Simulation summary

Ge2HfZrO6 (No. 7), superlattice, 2/2 stacking; HSE06 hybrid DFT; mass density: 6.012 g/cc; average nearest-neighbor distance: 1.975 angstrom; unit-cell parameter a: 4.132 angstrom; lattice constant b: 11.56 angstrom; unit-cell parameter c: 5.910 angstrom; lattice angle β of the conventional cell: 91.77 degrees
Y6Ru4ZnCd (P4/mmm), 2 + 2 superlattice; r2SCAN meta-GGA; mass density: 7.283 g/cc; average nearest-neighbor distance: 2.966 angstrom; unit-cell parameter a: 3.432 angstrom; unit-cell parameter c: 43.19 angstrom